Relaxed structures from a DFT study of these cases:
- a 2-atom Zn cluster on Co(0001)
- a single Zn adatom on Co(0001)
- a 3-atom Zn cluster on Co(0001)
- a 4-atom Zn cluster on Co(0001)
- a 5-atom Zn cluster on Co(0001)
- a 6-atom Zn cluster on Co(0001)

They can include metastable forms and reference structures, such as a clean host or a free molecule. Learned potentials proposed many of the starting structures, and made any amorphous part.

A slab (Co64Zn6, net moment 110.3 μB), relaxed in RPBE with the first 32 atoms held:
70
Lattice="10.0624 0 0 5.0312 8.7143 0 0 0 25.014" pbc="T T F"
Co 0 0 2.042
Co 2.516 0 2.042
Co 5.031 0 2.042
Co 7.547 0 2.042
Co 1.258 2.179 2.042
Co 3.773 2.179 2.042
Co 6.289 2.179 2.042
Co 8.804 2.179 2.042
Co 2.516 4.357 2.042
Co 5.031 4.357 2.042
Co 7.547 4.357 2.042
Co 10.062 4.357 2.042
Co 3.773 6.536 2.042
Co 6.289 6.536 2.042
Co 8.804 6.536 2.042
Co 11.32 6.536 2.042
Co 2.516 1.452 4.087
Co 5.031 1.452 4.087
Co 7.547 1.452 4.087
Co 10.062 1.452 4.087
Co 3.773 3.631 4.087
Co 6.289 3.631 4.087
Co 8.804 3.631 4.087
Co 11.32 3.631 4.087
Co 5.031 5.81 4.087
Co 7.547 5.81 4.087
Co 10.062 5.81 4.087
Co 12.578 5.81 4.087
Co 6.289 7.988 4.087
Co 8.804 7.988 4.087
Co 11.32 7.988 4.087
Co 13.836 7.988 4.087
Co 2.516 0.009 6.158
Co 5.037 0.003 6.173
Co 10.058 0.003 6.174
Co 1.264 2.182 6.185
Co 3.768 2.183 6.185
Co 6.283 2.183 6.168
Co 8.812 2.183 6.168
Co 2.516 4.357 6.189
Co 5.026 4.361 6.184
Co 7.547 4.352 6.174
Co 10.069 4.361 6.185
Co 3.774 6.529 6.185
Co 6.282 6.532 6.158
Co 8.813 6.532 6.158
Co 11.321 6.529 6.185
Co 12.578 8.707 6.168
Co 7.547 1.453 8.099
Co 7.547 5.841 8.122
Co 6.316 7.973 8.122
Co 8.779 7.973 8.122
Co 2.517 1.434 8.173
Co 5.002 1.463 8.154
Co 10.092 1.463 8.155
Co 3.773 3.632 8.154
Co 11.321 3.632 8.154
Co 6.265 3.652 8.155
Co 8.829 3.652 8.155
Co 5.048 5.819 8.172
Co 10.047 5.819 8.173
Co 12.579 5.808 8.154
Co 11.314 7.958 8.155
Co 13.842 7.957 8.155
Zn 7.547 4.503 10.212
Zn 5.158 8.643 10.213
Zn 9.936 8.643 10.213
Zn 6.136 2.266 10.304
Zn 8.954 2.265 10.304
Zn 12.577 8.542 10.304

A slab (Co64Zn6, net moment 110.7 μB), relaxed in RPBE with the first 32 atoms held:
70
Lattice="10.0624 0 0 5.0312 8.7143 0 0 0 25.014" pbc="T T F"
Co 0 0 2.042
Co 2.516 0 2.042
Co 5.031 0 2.042
Co 7.547 0 2.042
Co 1.258 2.179 2.042
Co 3.773 2.179 2.042
Co 6.289 2.179 2.042
Co 8.804 2.179 2.042
Co 2.516 4.357 2.042
Co 5.031 4.357 2.042
Co 7.547 4.357 2.042
Co 10.062 4.357 2.042
Co 3.773 6.536 2.042
Co 6.289 6.536 2.042
Co 8.804 6.536 2.042
Co 11.32 6.536 2.042
Co 2.516 1.452 4.087
Co 5.031 1.452 4.087
Co 7.547 1.452 4.087
Co 10.062 1.452 4.087
Co 3.773 3.631 4.087
Co 6.289 3.631 4.087
Co 8.804 3.631 4.087
Co 11.32 3.631 4.087
Co 5.031 5.81 4.087
Co 7.547 5.81 4.087
Co 10.062 5.81 4.087
Co 12.578 5.81 4.087
Co 6.289 7.988 4.087
Co 8.804 7.988 4.087
Co 11.32 7.988 4.087
Co 13.836 7.988 4.087
Co 5.028 0.002 6.189
Co 7.54 0.005 6.18
Co 10.055 0.008 6.17
Co 1.259 2.167 6.169
Co 3.77 2.181 6.19
Co 6.287 2.181 6.19
Co 8.8 2.17 6.17
Co 2.527 4.363 6.169
Co 5.038 4.355 6.179
Co 7.544 4.354 6.172
Co 10.073 4.352 6.15
Co 6.282 6.54 6.152
Co 8.806 6.541 6.173
Co 11.325 6.545 6.17
Co 13.826 6.539 6.17
Co 7.553 8.71 6.179
Co 8.838 3.631 8.117
Co 11.366 3.605 8.116
Co 5 5.831 8.121
Co 7.53 5.819 8.125
Co 10.08 5.781 8.118
Co 6.255 8.006 8.121
Co 13.829 7.992 8.132
Co 2.513 1.438 8.163
Co 5.037 1.449 8.166
Co 7.541 1.45 8.172
Co 10.057 1.466 8.169
Co 3.785 3.641 8.163
Co 6.281 3.623 8.193
Co 12.565 5.808 8.17
Co 8.806 7.999 8.193
Co 11.319 7.995 8.172
Zn 10.222 4.264 10.213
Zn 7.706 3.007 10.258
Zn 6.007 5.089 10.253
Zn 10.052 7.073 10.259
Zn 7.398 7.495 10.252
Zn 8.308 5.367 11.499

A slab (Co64Zn6, net moment 110.6 μB), relaxed in RPBE with the first 32 atoms held:
70
Lattice="10.0624 0 0 5.0312 8.7143 0 0 0 25.014" pbc="T T F"
Co 0 0 2.042
Co 2.516 0 2.042
Co 5.031 0 2.042
Co 7.547 0 2.042
Co 1.258 2.179 2.042
Co 3.773 2.179 2.042
Co 6.289 2.179 2.042
Co 8.804 2.179 2.042
Co 2.516 4.357 2.042
Co 5.031 4.357 2.042
Co 7.547 4.357 2.042
Co 10.062 4.357 2.042
Co 3.773 6.536 2.042
Co 6.289 6.536 2.042
Co 8.804 6.536 2.042
Co 11.32 6.536 2.042
Co 2.516 1.452 4.087
Co 5.031 1.452 4.087
Co 7.547 1.452 4.087
Co 10.062 1.452 4.087
Co 3.773 3.631 4.087
Co 6.289 3.631 4.087
Co 8.804 3.631 4.087
Co 11.32 3.631 4.087
Co 5.031 5.81 4.087
Co 7.547 5.81 4.087
Co 10.062 5.81 4.087
Co 12.578 5.81 4.087
Co 6.289 7.988 4.087
Co 8.804 7.988 4.087
Co 11.32 7.988 4.087
Co 13.836 7.988 4.087
Co 8.799 2.176 6.15
Co 2.519 0.003 6.19
Co 5.032 0 6.187
Co 1.259 2.171 6.173
Co 3.772 2.178 6.183
Co 6.286 2.181 6.183
Co 5.039 4.363 6.161
Co 7.539 4.361 6.182
Co 10.056 4.363 6.173
Co 12.573 4.354 6.156
Co 3.782 6.54 6.162
Co 6.308 6.547 6.177
Co 8.808 6.537 6.19
Co 11.319 6.535 6.183
Co 5.03 8.706 6.182
Co 12.579 8.71 6.183
Co 7.535 1.446 8.133
Co 10.018 1.439 8.123
Co 8.772 3.598 8.124
Co 11.319 3.631 8.126
Co 3.793 3.661 8.123
Co 5.074 5.834 8.115
Co 12.614 5.811 8.123
Co 2.523 1.439 8.182
Co 5.032 1.444 8.172
Co 6.279 3.632 8.174
Co 7.561 5.8 8.169
Co 10.055 5.824 8.183
Co 6.288 8.004 8.167
Co 8.809 7.991 8.166
Co 11.313 7.992 8.173
Co 13.832 7.978 8.175
Zn 11.165 1.923 10.247
Zn 9.761 4.352 10.249
Zn 3.922 5.167 10.216
Zn 3.761 2.373 10.261
Zn 11.483 6.423 10.262
Zn 12.064 4.059 11.496

A slab (Co64Zn6, net moment 114.3 μB), relaxed in r2SCAN+rVV10 with the first 32 atoms held:
70
Lattice="9.8556 0 0 4.9278 8.5352 0 0 0 24.5" pbc="T T F"
Co 0 0 2
Co 2.464 0 2
Co 4.928 0 2
Co 7.392 0 2
Co 1.232 2.134 2
Co 3.695 2.134 2
Co 6.16 2.134 2
Co 8.623 2.134 2
Co 2.464 4.268 2
Co 4.928 4.268 2
Co 7.392 4.268 2
Co 9.855 4.268 2
Co 3.695 6.402 2
Co 6.16 6.402 2
Co 8.623 6.402 2
Co 11.087 6.402 2
Co 2.464 1.422 4.003
Co 4.928 1.422 4.003
Co 7.392 1.422 4.003
Co 9.855 1.422 4.003
Co 3.695 3.556 4.003
Co 6.16 3.556 4.003
Co 8.623 3.556 4.003
Co 11.087 3.556 4.003
Co 4.928 5.691 4.003
Co 7.392 5.691 4.003
Co 9.855 5.691 4.003
Co 12.32 5.691 4.003
Co 6.16 7.824 4.003
Co 8.623 7.824 4.003
Co 11.087 7.824 4.003
Co 13.552 7.824 4.003
Co 9.856 4.268 6.042
Co 0 0 6.087
Co 2.463 -0.001 6.073
Co 7.393 -0.001 6.073
Co 3.679 2.144 6.053
Co 6.176 2.144 6.053
Co 8.628 2.13 6.069
Co 11.083 2.13 6.069
Co 4.928 4.269 6.073
Co 7.391 4.274 6.069
Co 12.32 4.274 6.069
Co 3.696 6.402 6.087
Co 6.16 6.402 6.087
Co 8.618 6.399 6.069
Co 11.093 6.399 6.069
Co 9.856 8.516 6.053
Co 4.928 1.423 7.929
Co 2.445 1.404 8.011
Co 7.411 1.404 8.011
Co 9.856 1.452 8.037
Co 3.703 3.583 8.011
Co 6.153 3.583 8.011
Co 8.65 3.571 7.989
Co 11.062 3.571 7.989
Co 4.928 5.694 8.015
Co 7.417 5.676 8.038
Co 9.856 5.66 7.989
Co 12.294 5.676 8.038
Co 6.157 7.823 8.015
Co 8.598 7.817 8.011
Co 11.114 7.817 8.011
Co 13.554 7.823 8.015
Zn 2.377 2.895 9.999
Zn 7.477 2.895 10
Zn 9.856 7.014 9.999
Zn 3.601 0.658 10.106
Zn 6.255 0.657 10.106
Zn 4.927 2.956 10.106

A slab (Co64Zn6, net moment 114.9 μB), relaxed in r2SCAN+rVV10 with the first 32 atoms held:
70
Lattice="9.8556 0 0 4.9278 8.5352 0 0 0 24.5" pbc="T T F"
Co 0 0 2
Co 2.464 0 2
Co 4.928 0 2
Co 7.392 0 2
Co 1.232 2.134 2
Co 3.695 2.134 2
Co 6.16 2.134 2
Co 8.623 2.134 2
Co 2.464 4.268 2
Co 4.928 4.268 2
Co 7.392 4.268 2
Co 9.855 4.268 2
Co 3.695 6.402 2
Co 6.16 6.402 2
Co 8.623 6.402 2
Co 11.087 6.402 2
Co 2.464 1.422 4.003
Co 4.928 1.422 4.003
Co 7.392 1.422 4.003
Co 9.855 1.422 4.003
Co 3.695 3.556 4.003
Co 6.16 3.556 4.003
Co 8.623 3.556 4.003
Co 11.087 3.556 4.003
Co 4.928 5.691 4.003
Co 7.392 5.691 4.003
Co 9.855 5.691 4.003
Co 12.32 5.691 4.003
Co 6.16 7.824 4.003
Co 8.623 7.824 4.003
Co 11.087 7.824 4.003
Co 13.552 7.824 4.003
Co 9.87 4.26 6.038
Co 4.923 0.004 6.089
Co 7.385 0.004 6.08
Co 9.845 0.011 6.072
Co 1.233 2.119 6.069
Co 3.691 2.137 6.094
Co 6.154 2.136 6.088
Co 8.618 2.126 6.071
Co 2.478 4.275 6.07
Co 4.934 4.266 6.082
Co 7.383 4.261 6.067
Co 6.153 6.406 6.05
Co 8.625 6.412 6.067
Co 11.092 6.411 6.071
Co 13.537 6.405 6.072
Co 7.397 8.531 6.081
Co 2.459 1.408 8.032
Co 4.935 1.418 8.03
Co 7.385 1.42 8.041
Co 9.846 1.438 8.041
Co 11.134 3.53 7.975
Co 3.707 3.568 8.032
Co 8.662 3.564 7.968
Co 4.897 5.723 7.99
Co 7.383 5.695 7.973
Co 9.869 5.654 7.968
Co 12.302 5.691 8.041
Co 6.116 7.836 7.99
Co 11.086 7.832 8.042
Co 13.536 7.833 8
Co 6.154 3.548 8.065
Co 8.627 7.834 8.066
Zn 10.021 4.172 10.014
Zn 5.92 4.99 10.047
Zn 7.259 7.31 10.047
Zn 7.571 2.976 10.051
Zn 9.83 6.891 10.051
Zn 8.156 5.246 11.188
